Computed values

We ran r2SCAN+rVV10 with HSE06 band edges on triclinic HfZrO4(001) [baddeleyite (001)] with a hexagonal MgB2(0001) overlayer (remark: this method failed a lab check: a barrier's change between two metals on one substrate) and found that its barrier height Φ_Bn is 1.74 eV and its barrier height Φ_Bp is 3.63 eV. We ran r2SCAN+rVV10 on Ag(111) bonded to ZnTiO3(10−14) and found that its interface spacing is 1.78 Å. When Fm-3m KCl(100) on F-43m ZnTe(110), fit 2 is calculated with r2SCAN+rVV10 with HSE06 band edges, the band offset VBM(KCl) − VBM(ZnTe) is -2.94 eV and the band offset CBM(KCl) − CBM(ZnTe) is 1.62 eV. When Sb(0001) on Y2Si2O7(111) (thortveitite structure) is calculated with r2SCAN+rVV10 with HSE06 band edges, the barrier height Φ_Bn is 3.40 eV. When monoclinic LuTaO4(11-1) grown on orthorhombic CaBr2(100) is calculated with r2SCAN+rVV10, the W_sep is 0.441 J/m², the smallest cross-interface atomic separation is 2.28 Å and the interface dipole (ID) is -1.24 eV. We ran DFT (r2SCAN) on IrGe/Ge(110) and found that its specific interfacial energy is 0.696 J/m². We ran r2SCAN+rVV10 on Pm-3m FeNi3(100) on R-3c Al2O3(01-12), fit 2 and found that its smallest cross-interface atomic separation is 1.98 Å and its interface dipole (ID) is 1.07 eV. We ran r2SCAN+rVV10 with HSE06 band edges on cubic Si(110) on top of β-YSF(10-10) and found that its band offset VBM(Si) − VBM(YSF) is 2.27 eV and its band offset CBM(Si) − CBM(YSF) is -0.147 eV. We ran DFT (r2SCAN) on Dy/CdTe(001) and found that its specific interfacial energy is -1.86 J/m². We ran r2SCAN+rVV10 with HSE06 band edges on Zn(0001) on MgWO4(−111) (wolframite structure) and found that its barrier height Φ_Bn is 0.463 eV. We ran r2SCAN+rVV10 on cubic ScS(100) grown on cubic YZn(110) and found that its W_sep is 1.33 J/m², its smallest cross-interface atomic separation is 2.78 Å and its contact potential difference (CPD) is -1.05 eV. We ran r2SCAN+rVV10 on R-3m Bi2GeTe4(0001) on P4/nmm NaMgAs(001) and found that its W_sep is 0.320 J/m², its smallest cross-interface atomic separation is 3.09 Å and its interface dipole (ID) is 1.14 eV. We ran r2SCAN+rVV10 with HSE06 band edges on half-Heusler LiZnP(110) on top of tetragonal ZnSnP2(110) and found that its band offset VBM(LiZnP) − VBM(ZnSnP2) is 0.308 eV and its band offset CBM(LiZnP) − CBM(ZnSnP2) is 0.443 eV. We ran DFT (r2SCAN) on a-SiO2/NdO_x/a-HfO2 (remark: a learned potential made the glass) and found that its Vth change is -0.508 V, its added thickness is 2.70 Å and its relative energy per cation (crystalline oxide = 0) is -0.358 eV. When hexagonal Li3As(0001) on top of cubic Si(111) is calculated with r2SCAN+rVV10 with HSE06 band edges, the band offset VBM(Li3As) − VBM(Si) is -0.595 eV and the band offset CBM(Li3As) − CBM(Si) is -0.629 eV. We ran r2SCAN+rVV10 on hexagonal Mg(0001) grown on C15 PrMg2(111) and found that its W_sep is 1.59 J/m², its smallest cross-interface atomic separation is 3.07 Å and its contact potential difference (CPD) is 0.611 eV. When hexagonal La(0001) grown on trigonal BaMg2As2(0001), fit 2 is calculated with r2SCAN+rVV10, the smallest cross-interface atomic separation is 3.13 Å and the interface dipole (ID) is 0.485 eV. We ran r2SCAN+rVV10 on Cmc21 Bi2SiO5(110) on F-43m GaN(110) and found that its W_sep is 1.27 J/m², its smallest cross-interface atomic separation is 1.91 Å and its interface dipole (ID) is -1.61 eV. When P6/mmm ScB2(0001) on P63/mmc Mg(0001) is calculated with r2SCAN+rVV10, the W_sep is 4.46 J/m², the smallest cross-interface atomic separation is 2.45 Å and the contact potential difference (CPD) is 1.84 eV. When tetragonal Mo5Si3(100) grown on cubic C(100), fit 2 is calculated with r2SCAN+rVV10, the smallest cross-interface atomic separation is 1.88 Å and the interface dipole (ID) is -1.20 eV. When hexagonal Ti2InN(0001) grown on monoclinic LaTaO4(100), fit 2 is calculated with r2SCAN+rVV10, the smallest cross-interface atomic separation is 1.92 Å and the interface dipole (ID) is 2.75 eV. When 1L-InSe/1L-GeI2 is calculated with HSE06 with r2SCAN's spin-orbit shift, the theoretical band gap E_g of GeI2 is 2.66 eV and the theoretical band gap E_g of InSe is 2.39 eV. We ran r2SCAN with HSE06 band edges on Al/InGaAs2(110) (remark: this method failed a lab check: a barrier's change between two contacts on one III–V crystal; this method failed a lab check: a barrier's change between two nitrides or other such compounds on Si or Ge) and found that its barrier height Φ_Bn is -0.0904 eV and its barrier height Φ_Bp is 0.609 eV. We ran r2SCAN+rVV10 with HSE06 band edges on cubic NbRuSb(110) on top of cubic Cu3TaS4(110) and found that its band offset VBM(NbRuSb) − VBM(Cu3TaS4) is 0.741 eV and its band offset CBM(NbRuSb) − CBM(Cu3TaS4) is -1.11 eV.